diamond cubic silicon, (Cl_{i} + Sb_{Si}) complex, net spin moment: 1 μB for charge +1, 0 μB for charge 0, metastable defect configuration for charge +1 by HISS (remark: it has rearranged away from the named sites; one charge is never the lowest (negative U); the pair isn't bound at some charges; other motions may carry the capture; one vibration describes it poorly; such barriers missed their lab check, and real ones can be far lower) -> Marcus activation energy for electron capture by the defect in charge state +1 0.45 eV
4H-silicon carbide, (Va_{C} + Mg_{Si}) complex, at the h site of Si and the k site of C, spin moment 1 μB in charge state +1 and 0 μB in charge state 0 by HISS (remark: such barriers missed their lab check, and real ones can be far lower) -> Marcus barrier for hole capture in charge state 0 0.01 eV